Simulation summary

According to HSE06, H in an interstitial position paired with a C-site vacancy in 3C-SiC (minimum-energy configuration at every charge state) (remark: a charge isn't stable at this strain; not checked against measurements) has a change in formation energy at -2% biaxial strain in the (001) plane in the most favourable orientation (charge 0) of -300 meV and a change in formation energy at +2% biaxial strain in the (001) plane in the most favourable orientation (charge 0) of -225 meV. At the HSE06 level, a N-site vacancy paired with a B-site vacancy in c-BN (minimum-energy configuration at every charge state) (remark: it may have changed its form; not checked against measurements) shows a change in formation energy at -2% biaxial strain in the (001) plane in the most favourable orientation (charge -1, Fermi level at the valence band top) of -392 meV. According to HSE06, F in an interstitial position paired with S on a lattice site in diamond cubic Si (space group Fd-3m) (minimum-energy configuration at every charge state) (remark: it may have changed its form; a charge isn't stable at this strain) has a change in formation energy at -2% biaxial strain in the (001) plane in the most favourable orientation (charge 0) of 40 meV, a change in formation energy at +2% biaxial strain in the (001) plane in the most favourable orientation (charge 0) of -273 meV and a change in formation energy at +1% strain under uniaxial stress along [110] in the most favourable orientation (charge 0) of -114 meV. At the HSE06 level, Y on a lattice site in Ge-I (minimum-energy configuration at every charge state) (remark: a charge isn't stable at this strain) shows a change in formation energy at -2% biaxial strain in the (001) plane in the most favourable orientation (charge +1, Fermi level at the valence band top) of 204 meV and a change in formation energy at +2% biaxial strain in the (001) plane in the most favourable orientation (charge +1, Fermi level at the valence band top) of -38 meV. At the HSE06 level, Y substituting for Si in zinc-blende SiGe (ordered alloy, ground-state structure in each charge state) (remark: it may have changed its form; not checked against measurements) shows a change in formation energy at -2% biaxial strain in the (001) plane in the most favourable orientation (charge 0) of 141 meV, a change in formation energy at +2% biaxial strain in the (001) plane in the most favourable orientation (charge 0) of -307 meV and a change in formation energy at -1% strain under uniaxial stress along [110] in the most favourable orientation (charge 0) of 22 meV.